1. amorphous Hf2Si2O5N2, one Ar atom: r2SCAN on r2SCAN+rVV10 geometries (remark: not checked against measurements; a learned potential made the glass; in some cells what the saddle joins is unconfirmed, or the top is approximate, as no saddle converged, or the energy may include a settling of the glass) barrier to diffusion (highest point of the easiest path through the glass, relative to the lowest site, median over 5 cells) 3.24 eV
2. bare amorphous InGaZnO4, band of the rock of CH3 bonded to Ga (2 modes per cell) at the reacting site after the step AlMe2* → AlMe* + Me* (earlier: AlMe3 monomer dissociates at its bond to Me), 1.2 nm² cell: rev-vdW-DF2 (remark: not checked against measurements; one small patch, and a learned potential made the glass; the product may have lower forms) infrared intensity (per cell, field normal to the surface) 2.2 km/mol
3. zinc blende CdTe (F-43m), F_Te, charge -1: r2SCAN Bader charge of Cd (mean over 2 atoms 2.4 Å from the defect's centre) 0.79 e, Bader charge of Cd (mean over 2 atoms 2.6 Å from the defect's centre) 0.42 e, Bader charge of Te (mean over 4 atoms 4.2 Å from the defect's centre) -0.60 e, Bader charge of Te (mean over 2 atoms 4.3 Å from the defect's centre) -0.60 e, Bader charge of Te (mean over 2 atoms 4.5 Å from the defect's centre) -0.60 e, Bader charge of Cd (mean over 2 atoms 4.9 Å from the defect's centre) 0.59 e
4. hexagonal GaN, Va_N–Be_Ga, in its lowest form at each charge: DD-r2SCAN (remark: not checked against measurements) lowest principal value of the elastic dipole (positive if it expands the crystal) (charge +2, Fermi level at the valence band top) -2.0 eV, middle principal value of the elastic dipole (positive if it expands the crystal) (charge +2, Fermi level at the valence band top) 5.1 eV, highest principal value of the elastic dipole (positive if it expands the crystal) (charge +2, Fermi level at the valence band top) 9.3 eV
5. H penetration into Pt(111), the most weakly bound atom of an adsorbed layer of 10.6 H atoms/nm² (5 per cell), with the others left on the surface, from its most stable site up to 2.15 Å deep to that 2.15 to 4.3 Å deep, no tunneling: rev-vdW-DF2 + harmonic transition-state theory (remark: not checked against measurements) log10 of the rate constant in s⁻¹ (200 °C) 9.9, log10 of the rate constant in s⁻¹ (300 °C) 10.5, log10 of the rate constant in s⁻¹ (400 °C) 10.8
6. gaseous CaI, name: calcium monoiodide: binary-encounter-Bethe (BEB) theory on G0W0 levels//ωB97X-D3(BJ) (remark: not checked against measurements) total electron-impact ionization cross section at 50 eV 11.3 Å², total electron-impact ionization cross section at 70 eV 10.4 Å², total electron-impact ionization cross section at 100 eV 9.05 Å², total electron-impact ionization cross section at 200 eV 6.17 Å², total electron-impact ionization cross section at 500 eV 3.23 Å², total electron-impact ionization cross section at 1000 eV 1.87 Å²
7. the reaction CH3CHCH2* → CH3CHCH* + H* on Rh(100): optB88-vdW//rev-vdW-DF2 (remark: the same calculation in rev-vdW-DF2 missed its lab check) activation barrier from the adsorbed reactant 0.47 eV, energy of the transition state relative to the gas-phase reactant -0.94 eV
8. amorphous InGaZnO_x (In/Ga/Zn molar ratio 4/1/1), Ga atom (bonded to 4 O; 3.77 Å from the defect) at interstitial H (charge -1; as H on metal; nearest metals In at 1.8 Å, In at 2.1 Å, Zn at 3.0 Å, In at 3.1 Å and In at 3.4 Å): r2SCAN (remark: not checked against measurements; a learned potential made the glass; usually not the lowest form at this charge; without the cell's charged background, about 0.2 eV higher per unit of positive charge; with the core hole its sign may differ) initial-state Ga 1s binding-energy shift (relative to its element's mean in the defect-free film) 0.20 eV, initial-state Ga 1s binding-energy shift (relative to the same atom without the defect) -0.01 eV
9. a-Ga2O3, O atom (bonded to 3 Ga at 1.87 to 1.91 Å) (the higher in coupling of 2 such), defect-free, quenched sample 5: r2SCAN with semicore states (remark: such values missed their lab check; a learned potential made the glass) quadrupole coupling C_Q of ¹⁷O 5.84 MHz
10. a Si vacancy with added 4 H near the interface of amorphous SiO2 on amorphous InGaZnO4, 1.8 Å into the amorphous SiO2 from interface 1: HSE06 (remark: one site in one model; includes a wider rearrangement of the stack; not checked against measurements) binding energy (positive if bound) relative to 4 separate atoms of interstitial H 4.1 Å into the amorphous SiO2 (Fermi level at the VBM of amorphous InGaZnO4) -2.01 eV, binding energy (positive if bound) relative to 4 separate atoms of interstitial H 4.1 Å into the amorphous SiO2 (Fermi level at mid-gap of amorphous InGaZnO4) 4.05 eV
11. InAs (F-43m) with Mn on 3.12% of the In sites (5.6×10²⁰ cm⁻³), periodic array of neutral dopants, at the undoped r2SCAN+rVV10 lattice, no spin-orbit coupling: r2SCAN (remark: the same calculation in HSE06 missed its lab check) rise of the absorption edge 0.178 eV, optical effective mass of the holes 0.509 m_e, unscreened plasma energy 1.23 eV
12. clean nickel (111) surface, ordered monolayer of the phosphonic acid C6H7O3P (R-PO(OH)2 → RPO3* + H2, R = phenyl), 4.81 molecules per nm², 2 per cell: rev-vdW-DF2 mean number of bonds to the surface 4 per molecule, mean bond length from the molecule's O to the surface's Ni 1.99 Å